{"formula": "amorphous indium gallium zinc oxide with an atomic ratio of In:Ga:Zn = 1:3:2", "case": "O vacancy (charge +1; the missing O was bonded to 3 Ga; nearest metals Ga at 1.7 Å, Ga at 1.9 Å, Ga at 2.2 Å, Ga at 3.4 Å and Ga at 3.5 Å)", "xc": "HSE06 on r²SCAN geometries", "remark": "not checked against measurements; a learned potential made the glass; this form is never the stable one in HSE06", "rms width of the whole ESR spectrum from In, Ga and H hyperfine coupling [mT]": 60.2, "second-moment width √M_2 of the full In, Ga and H ESR hyperfine envelope omitting the nucleus with the largest share of M_2 [mT]": 15.6, "spin PR (fraction of the ~170-atom supercell)": 0.039}
{"formula": "amorphous indium gallium zinc oxide with an atomic ratio of In:Ga:Zn = 10:1:1", "case": "O atom (neighbours Zn at 2.04 Å (which has 5 O), In at 2.08 Å (5 O), In at 2.09 Å (6 O)), defect-free, quenched sample 3, rearranged to a lower form, 1 eV broadening, energy scale calibrated to ZnO's measured peak", "xc": "r²SCAN with a full core hole", "remark": "not checked against measurements; a learned potential made the glass", "oxygen K-edge photoabsorption cross section at peak 1 of 3 [Mb]": 0.67, "maximum cross-section σ_max of O K-edge absorption peak 2 of 3 [Mb]": 0.78, "oxygen K-edge X-ray absorption cross section at peak 3 of 3 [Mb]": 0.73}